Computed values

- Ni(CO)4(g) + Al(CH3)3(g) → NiAl(s) + 4 CO(g) + 3 CH3(g): optB88-vdW//rev-vdW-DF2 (remark: this method missed its lab check, putting depositions too far uphill) ΔE_elec of reaction 6.86 eV, Gibbs free energy change at 200 °C for gaseous reactants and products each at 1 bar 3.22 eV, Gibbs free energy change at 300 °C for gaseous reactants and products each at 1 bar 2.55 eV, Gibbs free energy change at 400 °C for gaseous reactants and products each at 1 bar 1.90 eV
- reaction Zr(N(CH3)2)3Cp(g) + 2 [Al(N(CH3)2)3]2(g) → ZrAl3(s) + AlCp(g) + 15 CH3NCH2(g) + 15/2 H2(g): optB88-vdW//rev-vdW-DF2 (remark: this method missed its lab check, putting depositions too far uphill) ΔE_elec of reaction 27.08 eV, Gibbs free energy change at 200 °C for gaseous reactants and products each at 1 bar 9.19 eV, Gibbs free energy change at 300 °C for gaseous reactants and products each at 1 bar 6.05 eV, Gibbs free energy change at 400 °C for gaseous reactants and products each at 1 bar 2.90 eV